Computed values

An O atom (bonded to 1 In, 1 Ga and 2 Zn; 3.29 Å from the defect) at an O vacancy holding two H (charge +2; as one H on metal and a hydroxyl; the missing O was bonded to 2 Ga and 1 Zn; nearest metals Ga at 1.8 Å, Ga at 1.9 Å, Zn at 2.5 Å, Zn at 3.9 Å and Ga at 3.9 Å) in amorphous InGaZnO4 was studied in r2SCAN meta-GGA (remark: not checked against measurements; a learned potential made the glass; without the cell's charged background, about 0.2 eV higher per unit of positive charge; with the core hole its sign may differ), where its initial-state O 1s binding-energy shift (relative to its element's mean in the defect-free film) equals 0.26 eV and its initial-state O 1s binding-energy shift (relative to the same atom without the defect) equals 0.05 eV.